Calculated properties

With GGA-PBEsol, we obtain for Pca2₁ ZrO2 with Ca on 3.12% and Nb on 6.25% of the cation sites (stress-free, one quasi-random Zr29Nb2CaO64 cell) (remark: not checked against measurements) a K_VRH of 200 GPa and a shear modulus G (VRH) of 100 GPa.

With r2SCAN+rVV10, we obtain for La:HfO2 (polar Pca2_1, 12.5% cation substitution, dopants clustered on adjacent sites, compensating vacancies on 3.12% of O sites) (stress-free, Hf28La4O62 cell) (remark: not checked against measurements; the polar phase is strongly distorted; uncertain, as one strain is very soft) a K_VRH of 210 GPa and a shear modulus G (VRH) of 89 GPa.

Calculations on polar orthorhombic (Pca21) Hf0.5Zr0.5O2 with Mg on 3.12% of the cation sites, compensating vacancies on 1.56% of the O sites and uncompensated vacancies on 3.12% of the O sites (stress-free, one quasi-random Zr16Hf15MgO61 cell) with r²SCAN (remark: not checked against measurements) yield a K_VRH of 198 GPa and a shear modulus G (VRH) of 98 GPa.

With HSE, we obtain for polar orthorhombic (Pca21) HfO2 with Pr on 12.5% of the cation sites and compensating vacancies on 3.12% of the O sites (stress-free, one quasi-random Hf28Pr4O62 cell) (remark: not checked against measurements; the polar phase is strongly distorted) a K_VRH of 182 GPa and a shear modulus G (VRH) of 88 GPa.

Calculations on vacancy-compensated In-doped Pca2₁ ZrO2, In on 6.25% of cation sites and vacancies on 1.56% of O sites (stress-free, one quasi-random Zr30In2O63 cell) with r2SCAN+rVV10 (remark: not checked against measurements) yield a K_VRH of 210 GPa and a shear modulus G (VRH) of 101 GPa.

Calculations on vacancy-compensated La-doped Pca2₁ ZrO2, La on 12.5% of cation sites and vacancies on 3.12% of O sites (stress-free, one quasi-random Zr28La4O62 cell) with GGA-PBEsol (remark: not checked against measurements; the polar phase is strongly distorted) yield a K_VRH of 187 GPa and a shear modulus G (VRH) of 78 GPa.

Calculations on polar orthorhombic (Pca21) Hf0.5Zr0.5O2 with Lu on 6.25% of the cation sites and compensating vacancies on 1.56% of the O sites (stress-free, one quasi-random Hf15Zr15Lu2O63 cell) with r²SCAN (remark: not checked against measurements) yield a K_VRH of 210 GPa and a shear modulus G (VRH) of 104 GPa.

Calculations on La,Y-codoped polar orthorhombic (Pca2_1) ZrO2 with La on 6.25% and Y on 6.25% of the cation sites and compensating vacancies on 3.12% of the O sites (stress-free, one quasi-random Zr28La2Y2O62 cell) with GGA-PBEsol (remark: not checked against measurements; the polar phase is strongly distorted) yield a K_VRH of 190 GPa and a shear modulus G (VRH) of 68 GPa.

Calculations on polar orthorhombic (Pca21) Hf0.5Zr0.5O2 with Gd on 3.12% of the cation sites and F on 1.56% of the anion sites (stress-free, one quasi-random Zr16Hf15GdO63F cell) with HSE (remark: not checked against measurements) yield a K_VRH of 211 GPa and a shear modulus G (VRH) of 111 GPa.

With HSE, we obtain for Gd,Ce-codoped polar orthorhombic (Pca2_1) HfO2 with Gd on 6.25% and Ce on 3.12% of the cation sites and compensating vacancies on 1.56% of the O sites (stress-free, one quasi-random Hf29Gd2CeO63 cell) (remark: not checked against measurements) a K_VRH of 208 GPa and a shear modulus G (VRH) of 104 GPa.

Calculations on polar orthorhombic (Pca21) HfO2 with Al on 12.5% of the cation sites and Ta on 12.5% of the cation sites (stress-free, one quasi-random Hf24Al4Ta4O64 cell) with LDA (remark: not checked against measurements; uncertain, as one strain is very soft) yield a K_VRH of 197 GPa and a shear modulus G (VRH) of 101 GPa.

Calculations on Pca2₁ ZrO2 with In on 6.25% and Nb on 6.25% of the cation sites (stress-free, one quasi-random Zr28In2Nb2O64 cell) with GGA-PBEsol (remark: not checked against measurements) yield a K_VRH of 198 GPa and a shear modulus G (VRH) of 99 GPa.

With r2SCAN+rVV10, we obtain for Pca21-phase Hf0.5Zr0.5O2 with scandium on 6.25% of its cation sites, 1.56% of its O sites vacant to compensate and a further 3.12% vacant without compensation (stress-free, one quasi-random Hf15Zr15Sc2O61 cell) (remark: not checked against measurements) a K_VRH of 208 GPa and a shear modulus G (VRH) of 103 GPa.

Calculations on vacancy-compensated Ca-doped Pca2₁ HfO2, Ca on 3.12% of cation sites and vacancies on 1.56% of O sites (stress-free, one quasi-random Hf31CaO63 cell) with r2SCAN+rVV10 (remark: not checked against measurements) yield a K_VRH of 222 GPa and a shear modulus G (VRH) of 113 GPa.

Calculations on Sc,H-codoped polar orthorhombic HfO2 (Pca2₁) with Sc on 3.12% of cation sites and H on 1.56% of anion sites (stress-free, one quasi-random Hf31ScO63H cell) with r²SCAN (remark: not checked against measurements) yield a K_VRH of 220 GPa and a shear modulus G (VRH) of 116 GPa.

With r²SCAN, we obtain for Pca2₁ ZrO2 with Zn on 3.12% and W on 3.12% of the cation sites (stress-free, one quasi-random Zr30ZnWO64 cell) (remark: not checked against measurements) a K_VRH of 183 GPa and a shear modulus G (VRH) of 98 GPa.